According to DD-PBE0, H_i defect in amorphous In-Zn oxide, cation ratio In:Zn = 5:1 (model 4 (174 atoms/cell)) (remark: a learned potential made the glass; not checked against measurements) has an energy below the CB edge at which the formation energies of the most stable +1 site and the most stable -1 site cross (hydride only for charge -1) of -1.14 eV and an E_C − ε(+1/-1) with each charge state at its lowest-energy site of -0.50 eV. According to RPBE on rescaled r2SCAN geometries, F at a vacancy trap site in Al (Fm3̄m) (vacancies in thermal equilibrium, HF and H₂ partial pressures of 1 bar each, neglecting compound formation) (remark: not checked against measurements) has a log10 of the fluorine solubility (atoms per host atom) at 100 °C of -10.5, a log10 of the fluorine solubility (atoms per host atom) at 400 °C of -7.4 and a log10 of the fluorine solubility (atoms per host atom) at 800 °C of -5.8. According to r2SCAN+rVV10, a neutral C atom on N's site in adsorbate-free AlN(112̄0) (in-plane supercell area of 1.07 nm²) (remark: its k-points omit Γ, so the gap may be too wide) has a highest occupied level of the slab (with C in the third atomic layer, relative to vacuum) of -5.72 eV, a lowest unoccupied level of the slab (with C in the third atomic layer, relative to vacuum) of -4.71 eV, a highest occupied level of the slab (with C in the fourth atomic layer, relative to vacuum) of -5.89 eV and a lowest unoccupied level of the slab (with C in the fourth atomic layer, relative to vacuum) of -4.87 eV. According to harmonic transition-state theory on optB88-vdW//rev-vdW-DF2, HCHO(ads) → CH₂(ads) + O(ads) on Si-terminated tetragonal MoSi₂(112) (remark: the same calculation in rev-vdW-DF2 missed its lab check on barriers; the surface itself rearranges) has a base-10 logarithm of the forward reaction rate constant in s⁻¹ at 200 °C of 5.0, a base-10 logarithm of the forward reaction rate constant in s⁻¹ at 300 °C of 6.4, a base-10 logarithm of the forward reaction rate constant in s⁻¹ at 400 °C of 7.5, a 300 °C reverse rate constant per site at unit coverages, log10(k/s⁻¹) of -1.5 and a reactive sticking coefficient at 300 °C (log10) of 0.0.